DFT results

1. CoCu3 [Fm-3m]: PET-OMat-S (machine-learned potential) lowest zone-centre optic mode frequency (negative when imaginary) 180.5 cm⁻¹
2. ZrTiSi2 [Pmn21, #31]: PBE lowest zone-centre optic mode frequency (negative when imaginary) 155.3 cm⁻¹
3. WMoSi4 [C2/m, #12]: PET-OMAD-S (machine-learned potential) lowest zone-centre optic mode frequency (negative when imaginary) 156.2 cm⁻¹
4. YScInN3 [Imm2, #44]: MACE-MPA-0 (machine-learned potential) lowest zone-centre optic mode frequency (negative when imaginary) 118.5 cm⁻¹
5. In3Al2P2As3 [R3m, #160]: PBEsol lowest zone-centre optic mode frequency (negative when imaginary) 35.96 cm⁻¹
6. AuCuSb2 [P-3m1]: PET-OMat-S (machine-learned potential) lowest zone-centre optic mode frequency (negative when imaginary) 65.06 cm⁻¹
7. NiAl7 [P-6m2, #187]: EAM (force field) (remark: doubtful: it relaxed to a cell whose proportions differ from the given one's by over 8%) lowest zone-centre optic mode frequency (negative when imaginary) 41.70 cm⁻¹
8. Ti2Pt2GeSi [R3m]: PBEsol lowest zone-centre optic mode frequency (negative when imaginary) 90.24 cm⁻¹
9. NbMo2 [Fmmm, #69]: PBE lowest zone-centre optic mode frequency (negative when imaginary) 144.8 cm⁻¹
10. TlBiSeTe [R3m]: PET-OMAD-S (machine-learned potential) lowest zone-centre optic mode frequency (negative when imaginary) 45.83 cm⁻¹
11. BaSrRh4Ge4 [C2/m]: PBEsol lowest zone-centre optic mode frequency (negative when imaginary) 64.94 cm⁻¹
12. PdNiAg2 [Pmmm, #47]: EAM (force field) lowest zone-centre optic mode frequency (negative when imaginary) 77.56 cm⁻¹